{"compound": "Na3UO4", "space_group": "P2/c", "method": "r2SCAN+U", "U spin moment magnitude (with SOC) [Bohr magnetons]": 0.81}
{"compound": "C6H3ClN2O4", "space_group": "P212121", "method": "r2SCAN+rVV10", "n(C 2p) per atom summed over filled states": 2.7, "occupied C 2p band center relative to the valence band maximum [eV]": -4.83, "n(H 1s) per atom summed over filled states": 0.7, "occupied H 1s band center relative to the valence band maximum [eV]": -5.59, "n(O 2p) per atom summed over filled states": 4.3, "occupied O 2p band center relative to the valence band maximum [eV]": -3.44}
{"compound": "Al3CrO6", "space_group": "R3, No. 146", "method": "r2SCAN+U", "ΔE_hull [meV/atom]": 16, "ρ [g/cc]": 4.31}
{"compound": "Tl3UF7", "space_group": "Cm, No. 8", "method": "HSE06", "largest sphere-integrated U moment magnitude [Bohr magnetons]": 1.66}
{"compound": "NiRhPt", "space_group": "I4mm, No. 107", "method": "r2SCAN", "Re εr at 633 nm wavelength": -19, "ε2 at 633 nm": 28}
{"compound": "YScRuPt", "space_group": "P4mm", "method": "r2SCAN", "unscreened Drude plasma frequency ħω_p [eV]": 3.92, "unscreened plasma energy (minimum over polarisation directions) [eV]": 3.25, "lowest plasmon frequency [eV]": 11.85, "plasmonic figure of merit −ε′/ε″ at 633 nm": 0.41, "solar absorptance of an opaque sample [%]": 39, "visible light transmission (VLT) through a 10 nm film [%]": 32}
{"compound": "BaPtInSn2", "space_group": "Imm2", "method": "r2SCAN", "V/N [Å³ per atom]": 27.1}
{"compound": "MgZnTe2", "space_group": "Pnma, No. 62", "method": "r2SCAN+rVV10", "ΔHf [eV/atom]": -0.64}